First-principles data

We ran PBEsol on HSE06 geometries on the model's 6 Hf atoms bonded to seven O in the amorphous HfO2 in a stack of lanthanum-doped HfO2/SiO2 on (001) silicon (remark: atoms' shifts narrowly missed their lab check; one small model of the interface; the frozen core made Hf's shifts 21% too large in test molecules) and found that its average Hf 4f binding-energy shift in the initial-state approximation, referenced to the mean of the hafnium atoms inside the amorphous HfO2 is 0.10 eV, its minimum Hf 4f binding-energy shift in the initial-state approximation, referenced to the mean line inside the amorphous HfO2 layer is -0.18 eV and its highest initial-state Hf 4f binding energy shift with respect to the average inside the a-HfO2 is 0.37 eV.